First-principles data

According to r2SCAN, against HSE06's band edges, Si substituting for P in rhombohedral BeGaPSe in No. 160 has a silicon acceptor ionization energy of 0.38 eV and a depth of the deepest CTL from the closest band edge of 0.38 eV.